{"compound": "the reaction SiH2Cl2* → SiH2Cl* + Cl* on Si-terminated C54-TiSi2(111) precovered with 10.3 Cl per nm²", "system": "1.36 nm² cell", "method": "harmonic transition-state theory on rev-vdW-DF2", "remark": "this method missed its lab check on clean surfaces' barriers; the layer has a lower arrangement that the search missed; the surface itself rearranges; counts from the reactant's rearranged layer; may include a further rebuilding of the surface; only an estimate, as no saddle converged", "log10 γ (reaction probability per gas-phase collision with the surface, no blocking by the layer, 300 °C)": -29.3}
{"compound": "monoclinic HfO2", "system": "Co_i defect, ground-state structure at each charge state q", "method": "hybrid DFT (HSE06)", "remark": "the supercell may bias an open shell's anisotropy; not checked against measurements", "∂E^f/∂ε_biax, (001) plane, tensile ε > 0, q = +2, EF = VBM [meV/%]": -97, "strain derivative of the defect formation energy under uniaxial tension along [100], charge state +2, Fermi level at the VBM [meV/%]": -21}
{"compound": "amorphous SiO2 with 4.1 OH per nm²", "system": "reaction O-H* + MoO2Cl2 → O-MoO2Cl* + HCl at a full inhibitor layer of butylphosphonic acid (bound by BuPO3H2 + OH* → PC4H10O3* + H2O; 3.4 per nm²), 1.45 nm² cell", "method": "r²SCAN+rVV10", "remark": "not checked against measurements; an unconfirmed saddle; one patch of a glass that a learned potential made; the slab has a lower form", "saddle-point energy relative to the isolated reactants [eV]": 1.23, "activation energy Ea referenced to the adsorbed state [eV]": 2.10}
{"compound": "amorphous SiO2 with one OH group per six Si atoms (Si36O75H6 model)", "system": "reaction Si-O + H2O → Si-OH + H-O of one molecule with one Si-O bond, attack on Si bonded to 4 O, cleaving one typical 1.62 Å bond to O that bridges 2 Si at 131°", "method": "r²SCAN on r²SCAN+rVV10 geometries", "remark": "not checked against measurements; the glass is a bond-switching model", "encounter complex energy relative to the infinitely separated molecule and glass [eV]": -0.10}
{"compound": "clean (110) surface of molybdenum", "system": "reaction Mo(MeCp)(CO)2(NO) → Mo(MeCp)(CO)2* + NO* (Mo(MeCp)(CO)2(NO) = dicarbonyl(methylcyclopentadienyl)(nitrosyl)molybdenum), 1.12 nm² surface unit cell", "method": "r²SCAN+rVV10", "Mo–N separation at the saddle point for the bond that breaks [Å]": 2.87, "minimum possible magnitude of the transition state's imaginary frequency [cm^-1]": 78}
{"compound": "Si(111) with hydrogen termination", "system": "reaction AsH3(g) + H* → AsH2* + H2(g) (exchange with a surface group; the two bonds swap partners) at a surface Si atom, 1.15 nm² surface cell", "method": "r²SCAN+rVV10", "remark": "its k-points omit Γ, so the gap may be too wide", "vacuum-aligned lowest empty level of the slab after reaction and purge of any gaseous product [eV]": -3.75}
{"compound": "the gas-phase dissociative electron attachment e⁻ + Hnacnac → CH3NHCCHC(CH3)NCH3 + CH3⁻", "system": "parent molecule: N,N'-dimethyl-2,4-pentanediimine (enamine)", "method": "r²SCAN-D4//ωB97X-D3(BJ)", "remark": "not checked against measurements", "thermochemical threshold at 0 K [eV]": 4.10}
{"compound": "surface reaction SiOC(CH3)(CHC(CH3)(O))(ads) → acac(ads) + Si(ads) on Cu(111)", "system": "acac: acetylacetonate", "method": "optB88-vdW//rev-vdW-DF2", "remark": "the same calculation in rev-vdW-DF2 missed its lab check", "transition-state energy relative to the adsorbed reactant [eV]": 0.74}
{"compound": "InGaZnO4 with an amorphous structure", "system": "O atom (bonded to 2 In and 1 Ga; 3.07 Å from the defect) at an O vacancy (charge 0; the missing O was bonded to 1 In, 1 Ga and 1 Zn; nearest metals In at 1.6 Å, Ga at 1.7 Å, Zn at 2.2 Å, Zn at 3.0 Å and Ga at 3.6 Å)", "method": "HSE06 on r²SCAN geometries", "remark": "such values missed their lab check; a learned potential made the glass", "¹⁷O quadrupolar coupling constant C_Q [MHz]": 5.07}
{"compound": "gaseous GaMe2(NEt2)", "system": "name: (diethylamido)dimethylgallium", "method": "ωB97M-V//ωB97X-D3(BJ)", "remark": "not checked against measurements", "first adiabatic ionization energy [eV]": 7.27}
{"compound": "ScF3(s)", "space_group": "Pm-3m", "system": "etch reaction ScF3(s) + 2 Hacac(g) → ScF(acac)2(g) + 2 HF(g)", "method": "HSE06-D3(BJ)//r²SCAN+rVV10", "remark": "only r2SCAN+rVV10 has a lab check's verdict", "net reaction energy per atom removed [eV]": 2.46}
{"compound": "tetragonal Al3Nb", "space_group": "I4/mmm", "system": "TiAl3-type (D0_22), 0.2 at.% Nb-rich", "method": "PBEsol + transition-state theory with r²SCAN vibrations", "remark": "the same calculation in r2SCAN missed its lab check on diffusion in compounds; leaves out a mechanism that could be faster; a lower path may exist", "Arrhenius activation energy of the basal-plane mass-transport diffusion coefficient of complete formula units (not a tracer coefficient) at 300 °C [eV]": 2.53, "base-10 logarithm of the in-plane (basal) formula-unit diffusion coefficient for net, non-tracer transport, in cm²/s, at 100 °C": -37.7, "base-10 logarithm of the in-plane (basal) formula-unit diffusion coefficient for net, non-tracer transport, in cm²/s, at 300 °C": -25.8, "base-10 logarithm of the in-plane (basal) formula-unit diffusion coefficient for net, non-tracer transport, in cm²/s, at 400 °C": -22.5}